First-principles data

crystal & space group & system & method & result \\
\hline
K2CdSiSe4 & I-42m, #121 & same cell size and shape as K2CdSiTe4 & DFT (PBEsol) & lowest ω_opt(Γ) (< 0 if imaginary) 12.13 cm-1 \\
Rb3AuC4N4 & R3c & - & r2SCAN meta-GGA & lowest ω_opt(Γ) (< 0 if imaginary) 22.95 cm-1; average high-frequency dielectric constant 2.531; n_∞ (orientational average) 1.591; optical birefringence (extraordinary minus ordinary) -0.009 \\
K2AgAuTe2 & P-6m2 & - & MACE-MPA-0 (machine-learned potential) & lowest ω_opt(Γ) (< 0 if imaginary) 24.52 cm-1 \\
Au4Se4Br3Cl & P1, #1 & - & DFT (PBEsol) & lowest ω_opt(Γ) (< 0 if imaginary) 20.98 cm-1 \\